Calculated properties

monoclinic AgTiTaO5 (C2/m, monoclinic) | r2SCAN | V/N: 15 A^3/atom
monoclinic LiCa2Mg2AlN4 (C2/m, monoclinic) | r2SCAN | E_f: -1.1 eV atom⁻¹
rhombohedral Sc2NiBi2 (R3m, rhombohedral) | HSE06+D3 | V/N: 22 A^3/atom
trigonal Zr3Ti3W4Te3Se13S4 (0001) (P3, trigonal) | r2SCAN | surface energy γ: 0.0 J/m2